crystal, space group, functional, volume [Å³/atom]
Ni6Cu3Sn2Sb, P-3m1, DFT-PBEsol, 13
YPdCd, P-62m, DFT-PBEsol, 21